1. Hf2 N4 Ti3 [P-3m1], substitutional Mn on the Ti site (Mn_Ti) (3-fold site), on 1 of 12 sublattice sites: HSEsol electronic density of states near the Fermi level (within about 0.4 eV) 0.294 states/eV per atom, spin polarization near the Fermi level -1.10 %, largest single-site spin moment (m_max) 3.804 μB
2. Ag2 I6 Te1 [P-31m], 2D slab, 1-layer: HSE06+D3 computed lowest direct band-gap energy E_dir 2.519 eV
3. Al2 C4 Ta1 Ti5 [P-3m1], neutral vacancy on the Ti sublattice (V_Ti) (site 3 of 3), periodic cell with 48 atoms: LDA electronic density of states near the Fermi level (within about 0.4 eV) 0.385 states/eV per atom
4. Ge1 Pt2 Si1 Ti2 [R3m], neutral vacancy on the Ge sublattice (V_Ge) (site 2 of 2), periodic cell with 48 atoms: SCAN+rVV10 computed largest E_g near the Fermi energy 0.403 eV, computed E_LUMO − E_HOMO 0.000 eV
5. As4 Cs8 K1 Na1 Rb2 [Imm2]: r2SCAN computed E_g 0.31 eV
6. CoRuNi2Si2 [Pmn21]: MACE-MPA-0 (machine-learned potential) V/N 11.5 A^3/atom
7. Ir1 Mg5 Pd4 [P4/mmm], substitutional Ni on the Ir site (Ni_Ir), on 1 of 4 sublattice sites: PET-OMat-S (machine-learned potential) substitution energy E_sub 0.28 eV
8. Ca3 Ga3 Ge2 Mn1 (10-10) [P-62m], slab thickness = 12.0 Å: HISS total magnetic moment per atom 0.48 μ_B/atom